Task: estimate the mBEEF result for sulfur on the boron site (site 2 of 3) in YB4 in P4/mbm (3.12% S-doped).
Answer: mean density of states in a window of roughly ±0.4 eV centred on E_F 0.130 states/eV per atom

Task: estimate the PBEsol result for silver on the copper site in Pd2Cu in I4/mmm (1 out of 9) (remark: doubtful).
Answer: mean density of states in a window of roughly ±0.4 eV centred on E_F 1.146 states/eV per atom

Q: What does LDA give for La8As5S3 in R-3m?
A: The mean density of states in a window of roughly ±0.4 eV centred on E_F is 0.340 states/eV per atom.

Task: estimate the HSE06 result for a neutral iron vacancy defect (3-fold site) in Fe2SnBiO6 in R3 (40-atom supercell) (remark: not the ground state; doubtful: the run may have ended in a false, metastable or unconverged electronic or spin state).
Answer: mean density of states in a window of roughly ±0.4 eV centred on E_F 0.139 states/eV per atom

Q: What does r2SCAN+D3(BJ) give for a neutral Zn vacancy (12-fold site) in MgCu3Zn9 in P-1 (26-atom cell)?
A: The mean density of states in a window of roughly ±0.4 eV centred on E_F is 0.219 states/eV per atom.

Q: What does r2SCAN give for fluorite-type CoSi2 in Fm-3m?
A: The mean density of states in a window of roughly ±0.4 eV centred on E_F is 0.299 states/eV per atom, the G_VRH is 86.42 GPa, the isotropic Young's modulus in the Voigt–Reuss–Hill (VRH) scheme is 226.6 GPa, the C11 is 279.4 GPa, the C12 is 159.9 GPa and the C44 is 110.7 GPa.
In experiments on it, the Young's modulus is 160 GPa, the C11 is 225 GPa (single crystal, 298 K, ultrasonic), the C12 is 138 GPa (single crystal, 298 K, ultrasonic) and the C44 is 84 GPa (single crystal, 298 K, ultrasonic).

Task: estimate the LDA result for Sc2NiIn in P4/mmm.
Answer: mean density of states in a window of roughly ±0.4 eV centred on E_F 0.714 states/eV per atom

Task: estimate the r2SCAN result for gold on the palladium site (site 2 of 3) in YSc4Pd5 in P4/mmm (1 out of 20).
Answer: mean density of states in a window of roughly ±0.4 eV centred on E_F 0.614 states/eV per atom

Q: What does r2SCAN give for a neutral yttrium vacancy defect (next to 2 Sn and 4 Te) in Y5SnTe4 in I4/m (30-atom supercell)?
A: The mean density of states in a window of roughly ±0.4 eV centred on E_F is 0.384 states/eV per atom.

Q: What does BEEF-vdW give for La8Ge3Se5 in R-3m?
A: The mean density of states in a window of roughly ±0.4 eV centred on E_F is 0.373 states/eV per atom.

Task: estimate the PBEsol result for Mg2YCu9 in R-3m.
Answer: mean density of states in a window of roughly ±0.4 eV centred on E_F 0.437 states/eV per atom, G_VRH 48.83 GPa, isotropic Young's modulus in the Voigt–Reuss–Hill (VRH) scheme 128.4 GPa, C11 183.3 GPa, C12 82.38 GPa and C13 77.29 GPa

Q: What does BEEF-vdW give for a neutral platinum vacancy defect in Sc3PtC in Imma (30-atom supercell)?
A: The mean density of states in a window of roughly ±0.4 eV centred on E_F is 0.871 states/eV per atom.